Simulation summary

Mo2Si2O7 (Fdd2) by r²SCAN+U → mass density 4.63 g/cm^3, ΔE vs. competing phases 75 meV atom⁻¹
Ir5Bi (P2_1/m) by r2SCAN → mass density 18.77 g/cm^3, ΔE vs. competing phases 48 meV atom⁻¹, cohesive energy 6.28 eV atom⁻¹, density of states at the Fermi energy 0.79 per eV per atom
CoAl2S4 (P21/m) by r²SCAN+rVV10 → mass density 2.97 g/cm^3, cohesive energy 4.58 eV atom⁻¹
MoNi2P3 (P-6m2) by r²SCAN+rVV10 → mass density 6.55 g/cm^3, cohesive energy 4.97 eV atom⁻¹, density of states at the Fermi energy 0.346 per eV per atom
Co2PdPt (P-6m2) by r2SCAN → mass density 13.16 g/cm^3, ΔE vs. competing phases 130 meV atom⁻¹, cohesive energy 4.78 eV atom⁻¹, density of states at the Fermi energy 0.91 per eV per atom
Mn12As3PTe6 (Cm) by r²SCAN+rVV10 → mass density 5.28 g/cm^3, ΔE vs. competing phases 28 meV atom⁻¹, cohesive energy 3.65 eV atom⁻¹
AlV2O5 (C2/c) by r²SCAN+U → mass density 3.78 g/cm^3
Y3N (P6_322) by r2SCAN → mass density 4.90 g/cm^3, ΔE vs. competing phases 112 meV atom⁻¹, cohesive energy 5.15 eV atom⁻¹, density of states at the Fermi energy 0.49 per eV per atom